Compound  System  Method  Remark  Result
TiN(001)/InP(001) interface with O substituted for P  0.72×10¹⁴ per cm²  r2SCAN  a nearly equal site gives another shift; the reference site may not be converged; an idealized interface; this method failed its lab check on Si and Ge  interfacial segregation energy relative to bulk InP -1.54 eV
substitutional Al on Ge or Si sites at the Si₀.₅Ge₀.₅/Si(111) interface  0.65×10¹⁴ per cm²  r2SCAN  the alloy is an ordered stand-in  ΔE_seg (bulk Si → interface) -0.27 eV; interfacial segregation energy relative to bulk Si₀.₅Ge₀.₅ 0.07 eV
F as an interstitial at the interface of ScSi(010) on Si(001)  1.69×10¹⁴ per cm²  r2SCAN  an idealized interface; this method failed its lab check  ΔE_seg (bulk Si → interface) -2.22 eV; interfacial segregation energy relative to bulk ScSi 0.09 eV; partitioning energy (bulk ScSi minus bulk Si) -2.31 eV
O as an interstitial at the interface of Si0.5Ge0.5 on Si(001)  1.69×10¹⁴ per cm²  r2SCAN  the alloy is an ordered stand-in  ΔE_seg (bulk Si → interface) -0.09 eV; interfacial segregation energy relative to bulk Si₀.₅Ge₀.₅ 0.03 eV; partitioning energy (bulk Si₀.₅Ge₀.₅ minus bulk Si) -0.12 eV; shift in band alignment of Si₀.₅Ge₀.₅ with respect to silicon 0.06 eV
Ge_Ga substitutional defect at the interface between Pd(001) and GaAs(001)  1.56×10¹⁴ per cm²  r2SCAN  the reference site may not be converged; an idealized interface; this method failed its lab check on Si and Ge  interfacial segregation energy relative to bulk GaAs -1.29 eV
interfacial phosphorus impurity on germanium lattice sites, PdGe(001) on Ge(111)  1.2×10¹⁴ per cm²  r2SCAN  the reference site may not be converged; an idealized interface; this method failed its lab check  ΔE_seg (bulk Ge → interface) -1.20 eV; interfacial segregation energy relative to bulk PdGe -0.73 eV; partitioning energy (bulk PdGe minus bulk Ge) -0.47 eV
F as an interstitial at the interface of C49-TiSi2(021) on Si(110)  1.19×10¹⁴ per cm²  HSE06  another sort of site lies lower; the contact is strongly strained; an idealized interface; the same calculation in r2SCAN failed its lab check  ΔE_seg (bulk Si → interface) -2.36 eV; ΔE_seg from C49-TiSi₂ -3.72 eV; impurity energy difference between bulk C49-TiSi₂ and bulk Si, E(C49-TiSi₂) − E(Si) 1.36 eV
Bi substituting for Si at the interface between GaP and the Si(001) substrate  1.69×10¹⁴ per cm²  r2SCAN  -  ΔE_seg (bulk Si → interface) 0.05 eV